crystal  system  functional  remark  BE(O 1s) relative to E$_{vac}$ of the surface prior to adsorption (single-line experimental calibration) [eV]  binding energy offset of the oxygen 1s photoemission peak from the substrate's own peak [eV]
a-SiO$_{2}$ with OH coverage of 4.1 nm⁻²  surface O atom (bonded to 2 Si, and to Al of the adsorbate; 2.8 Å below the adsorbate-free surface's top heavy atom) beside the adsorbed product of the step O-H* + (O)2AlCl* → (O)3Al* + HCl (earlier: AlCl3 monomer binds at O-H and loses Cl as HCl, then the grafted group loses Cl as HCl to another O-H), coverage 0.69 × 10¹⁴ cm⁻²  PBEsol ΔSCF on r²SCAN+rVV10 geometries  its lab check passed, but had no case like this; one small patch, and a learned potential made the glass; the surface is metastable, as it has a lower form; the product may have lower forms  538.77  0.60